Simulation summary

Compound & Space group & Case & Functional & Remark & Result \\
\hline
rhombohedral MgCdSn2O6 & R3 & neutral Cd vacancy (VCd), cell size N_atoms = 40 & DFT-PBE & - & average outward displacement of the defect's nearest neighbors 0.088 Å; maximum host-atom displacement 0.176 Å \\
monoclinic Tl3AsSe2S & Cm & neutral As vacancy (VAs), cell size N_atoms = 28 & DFT-PBE & - & average outward displacement of the defect's nearest neighbors -0.680 Å; maximum host-atom displacement 1.884 Å \\
CsGeBr2I & Pm & neutral Br-on-I antisite, 30-atom cell & DFT-PBEsol & - & average outward displacement of the defect's nearest neighbors -0.086 Å; maximum host-atom displacement 0.136 Å \\
beta-BaZn2As2 & I4/mmm & neutral Zn vacancy (VZn), cell size N_atoms = 25 & DFT-PBEsol & - & average outward displacement of the defect's nearest neighbors 0.020 Å; maximum host-atom displacement 0.138 Å \\
tetragonal Sr2TiNbO6 & P4/mmm & neutral O vacancy (VO) (next to 1 Nb and 1 Ti), cell size N_atoms = 30 & DFT-PBEsol & - & average outward displacement of the defect's nearest neighbors -0.006 Å; maximum host-atom displacement 0.137 Å \\
tetragonal TaC & I4/mmm & neutral Ta vacancy (VTa), -1.6% biaxial strain in the (001) plane, 32-atom supercell & DFT-PBE & - & average outward displacement of the defect's nearest neighbors 0.005 Å; maximum host-atom displacement 0.066 Å \\
Ti4C3N & R-3m & neutral Ti vacancy (next to 3 C and 3 N), 32-atom cell & DFT-PBE & - & average outward displacement of the defect's nearest neighbors 0.073 Å; maximum host-atom displacement 0.100 Å \\
triclinic Sn3Ge4Si3 & P1 & neutral Ge vacancy (VGe) (next to 2 Ge, 1 Si and 1 Sn), cell size N_atoms = 30 & DFT-r2SCAN & doubtful: a label or description may not fit the structure that was computed & average outward displacement of the defect's nearest neighbors -0.469 Å \\
alpha-quartz GeO2 & P3121 & neutral O vacancy (VO), cell size N_atoms = 27 & DFT-PBEsol & - & average outward displacement of the defect's nearest neighbors -0.277 Å; maximum host-atom displacement 0.362 Å \\
orthorhombic Zr2GeSiO8 & Cmm2 & neutral O vacancy (VO) (site 4 of 4), cell size N_atoms = 24 & DFT-PBE & - & average outward displacement of the defect's nearest neighbors -0.081 Å; maximum host-atom displacement 0.732 Å \\
Cs3As5O9 & P31m & neutral O vacancy (2-fold site), 34-atom cell & DFT-PBE & - & average outward displacement of the defect's nearest neighbors 0.258 Å; maximum host-atom displacement 0.292 Å \\
monoclinic Ga3As2Sb & Cm & neutral Ga vacancy (VGa) (site 1 of 6), cell size N_atoms = 36 & DFT-r2SCAN & - & average outward displacement of the defect's nearest neighbors -0.153 Å; maximum host-atom displacement 0.202 Å \\
beta-Si3N4 & - & neutral Si vacancy (VSi), cell size N_atoms = 28 & DFT-PBEsol & - & average outward displacement of the defect's nearest neighbors 0.108 Å; maximum host-atom displacement 0.162 Å \\
orthorhombic Cu3CdAl8 & Cmmm & neutral Cd-on-Al antisite (CdAl) (next to 5 Al, 2 Cd and 2 Cu), cell size N_atoms = 24 & DFT-PBEsol & - & average outward displacement of the defect's nearest neighbors 0.041 Å; maximum host-atom displacement 0.144 Å \\
cubic Ba2ZrTiO6 & Fm-3m & neutral Zr vacancy (VZr), cell size N_atoms = 40 & DFT-PBE & - & average outward displacement of the defect's nearest neighbors 0.128 Å; maximum host-atom displacement 0.136 Å \\
rhombohedral GeSb2Se2Te2 & R3m & neutral Ge vacancy (VGe), cell size N_atoms = 28 & rev-vdW-DF2 & - & average outward displacement of the defect's nearest neighbors -0.050 Å; maximum host-atom displacement 0.192 Å \\